Computed values

Rh2RuTa (space group P4/mmm, tetragonal) / r²SCAN / bulk modulus B0 291 GPa
In4Ra3O9 (space group R-3m, rhombohedral) / HSE06 / calculated band gap Eg 2.8 eV